Within r2SCAN, I4MoW(100) (space group No. 36) is found to have a surface energy γ of 0.05 J m⁻².
Within r2SCAN, As4CuScSi2(102) (space group No. 82) (remark: may be polar) is found to have a surface energy γ of 0.69 J m⁻².
Ag2Be17S18(001) (space group No. 113) was studied in r2SCAN, where its surface energy γ equals 0.79 J m⁻².
AsCdSe3Tl(212) (space group No. 31) was studied in r2SCAN+rVV10, where its surface energy γ equals 0.38 J m⁻².
Sc4Zr5(11-26) (space group No. 166) was studied in r2SCAN, where its surface energy γ equals 1.57 J m⁻².
Bi2CdO4(110) (space group No. 135) was studied in r2SCAN, where its surface energy γ equals 0.35 J m⁻².
Within r2SCAN, the (10-17) surface of SrNi2Si (space group R-3m) (no spin) is found to have a surface energy γ of 1.26 J m⁻².
The (010) surface of RhGa6 (space group C2/c) was studied in r2SCAN, where its surface energy γ equals 0.73 J m⁻².
Within r2SCAN, Al2Cr3Ge4(130) (space group No. 5) is found to have a surface energy γ of 1.13 J m⁻².
The (13-3) surface of CuCo3O6 (space group C2/m) was studied in r2SCAN, where its surface energy γ equals 0.92 J m⁻².
Within r2SCAN, the (01-18) surface of Mo2Tc2C (space group R-3m) is found to have a surface energy γ of 1.96 J m⁻².
Within r2SCAN, Ge3NdNi(111) (space group No. 65) (nonmagnetic calculation) is found to have a surface energy γ of 1.17 J m⁻².
Within r2SCAN+rVV10, CsGaPPrS2(011) (space group No. 63) is found to have a surface energy γ of 0.51 J m⁻².
The (121) surface of Gd4Al4O11 (space group Pm) was studied in r2SCAN, where its surface energy γ equals 1.47 J m⁻².
Be2W(10-10) (space group No. 194) was studied in r2SCAN, where its surface energy γ equals 3.49 J m⁻².
Within r2SCAN+rVV10, CsGeTe2(112) (space group No. 14) is found to have a surface energy γ of 0.30 J m⁻².